Simulation summary

## P63/mmc Nd(0001) on R-3m LaCuO2(01-12)
r²SCAN+rVV10 with HSE06 band edges results
remark: this method failed a lab check: a barrier's change between two metals on one substrate; 4f levels left out
electron barrier: 1.02 eV
hole barrier: 2.80 eV

## LaSe on Ge(001)
r²SCAN with HSE06 band edges results
remark: this method failed its lab check
electron barrier: 0.77 eV
hole barrier: -0.12 eV

## Re(10-10)–monolayer ZrS2 interface
r²SCAN+rVV10 with HSE06 band edges results
remark: the sheet didn't stay whole; this method failed a lab check: a barrier's change between two contacts, against spectra
electron barrier: 0.745 eV
hole barrier: 1.241 eV

## Os/O-terminated diamond(100)
r²SCAN with HSE06 band edges results
remark: this method failed its lab check
electron barrier: 3.24 eV
hole barrier: 2.06 eV

## Mo_Co at the CoSi2(001)/Si(001) interface with 0.5 ML Co, at a coverage of 1.69 × 10¹⁴ atoms cm⁻²
HSE results
remark: another sort of site lies lower; a lone dopant may differ; an idealized interface; the same calculation in r2SCAN failed its lab check
electron barrier: 0.61 eV
hole barrier: 0.55 eV

## cubic RuAl(100)/cubic InSb(100) contact
r²SCAN+rVV10 with HSE06 band edges results
remark: this method failed a lab check: a barrier's change between two metals on one substrate
electron barrier: -0.30 eV
hole barrier: 0.38 eV

## Tl on AlN(000-1)
r²SCAN with HSE06 band edges results
remark: this method failed its lab check
electron barrier: 4.24 eV
hole barrier: 1.36 eV

## anatase-type TiO2(101)–Mo(110) interface
r²SCAN+rVV10 with HSE06 band edges results
electron barrier: 0.10 eV

## TaN/InAs(100)
r²SCAN with HSE06 band edges results
remark: this method failed a lab check: a barrier's change between two contacts on one III–V crystal; this method failed a lab check: a barrier's change between two nitrides or other such compounds on Si or Ge
electron barrier: -0.07 eV
hole barrier: 0.32 eV

## YAg/InGaAs2(001)
r²SCAN with HSE06 band edges results
remark: this method failed its lab check
electron barrier: -0.21 eV
hole barrier: 0.73 eV

## TaN(10-10) (P-6m2)/tetragonal BaMoO4(001) contact
r²SCAN+rVV10 with HSE06 band edges results
remark: this method failed a lab check: a barrier's change between two metals on one substrate
electron barrier: 0.62 eV
hole barrier: 4.90 eV

## a-La0.6Y0.4O0.91N0.39 on a GaN substrate
r²SCAN with hybrid band edges results
remark: a learned potential made the glass; this method failed a lab check: barrier for electrons
electron barrier: 0.67 eV

## a-Ti0.9Sn0.1O1.71N0.19 on a GaN substrate
r²SCAN with hybrid band edges results
remark: a learned potential made the glass; this method failed a lab check: barrier for electrons
electron barrier: 0.298 eV

## P42/nmc Nb4O5(101) on P-3m1 SrMg2As2(10-11)
r²SCAN+rVV10 with HSE06 band edges results
remark: this method failed a lab check: a barrier's change between two metals on one substrate
electron barrier: 0.73 eV
hole barrier: 1.13 eV

## BePd on InGaAs2(001)
r²SCAN with HSE06 band edges results
remark: this method failed its lab check
electron barrier: 0.02 eV
hole barrier: 0.50 eV

## cubic YMg(110)/orthorhombic YF3(010) contact
r²SCAN+rVV10 with HSE06 band edges results
remark: this method failed a lab check: a barrier's change between two metals on one substrate
electron barrier: 2.64 eV
hole barrier: 7.67 eV

## ScGa/ZnO(0001)
r²SCAN with HSE06 band edges results
remark: this method failed its lab check
electron barrier: -0.74 eV
hole barrier: 3.24 eV

## Zr2Ga on c-BN(110)
r²SCAN with HSE06 band edges results
remark: this method failed its lab check
electron barrier: 3.54 eV
hole barrier: 2.24 eV

## a-Er2Hf2O7 on a GaN substrate
r²SCAN with hybrid band edges results
remark: a learned potential made the glass; this method failed a lab check: barrier for electrons; 4f levels left out
electron barrier: 1.715 eV

## NaTaO3(120)–Ir(001) interface
r²SCAN+rVV10 with HSE06 band edges results
electron barrier: 0.57 eV

## LaRh2/diamond(110)
r²SCAN with HSE06 band edges results
remark: this method failed its lab check
electron barrier: 4.21 eV
hole barrier: 1.09 eV

## LaOs2/Ge(100)
r²SCAN with HSE06 band edges results
remark: this method failed its lab check
electron barrier: 0.35 eV
hole barrier: 0.30 eV

## cubic ZrRh3(100)/monoclinic NdB3O6(10-1) contact
r²SCAN+rVV10 with HSE06 band edges results
remark: this method failed a lab check: a barrier's change between two metals on one substrate; 4f levels left out
electron barrier: 3.33 eV
hole barrier: 4.12 eV

## ZrW2/InGaP2(110)
r²SCAN with HSE06 band edges results
remark: this method failed its lab check
electron barrier: 0.68 eV
hole barrier: 1.06 eV